{"compound": "orthorhombic Al2InIr3Ru3Zr3", "space_group": "No. 44", "method": "HSE06", "calculated VBM–CBM gap [eV]": 0.44}
{"compound": "orthorhombic AlSc2Si2", "space_group": "No. 71", "method": "r²SCAN", "EPC constant λ": 0.336, "electron mean free path λ (300 K) [nm]": 8.296}
{"compound": "trigonal GeIn2Sb2Te7", "space_group": "No. 164", "method": "r2SCAN+rVV10", "remark": "without LO-TO splitting", "maximum zone-center phonon frequency (no LO-TO splitting) [cm⁻¹]": 176}
{"compound": "cubic CuRh2V", "space_group": "No. 225", "system": "on the lattice of Rh2CuPb", "method": "PET-MAD-S 1.6 (machine-learned potential)", "remark": "without LO-TO splitting", "maximum zone-center phonon frequency (no LO-TO splitting) [cm⁻¹]": 146}
{"compound": "tetragonal AgB2CuS4", "space_group": "No. 82", "method": "PET-OMAD-S (machine-learned potential)", "ΔHf [eV/atom]": -0.33}
{"compound": "Ti2Rh2SbAs", "space_group": "P-4m2", "method": "r²SCAN", "remark": "doubtful", "⟨ε∞⟩": 17.36, "directionally averaged long-wavelength refractive index": 4.167}
{"compound": "trigonal Cd5Se2Te4Zn", "space_group": "No. 156", "method": "Stillinger-Weber (force field)", "atomic volume [Å^3/atom]": 30.8}
{"compound": "tetragonal LaMg2Si2", "space_group": "No. 139", "method": "HISS+SOC", "calculated VBM–CBM gap [eV]": 0.00}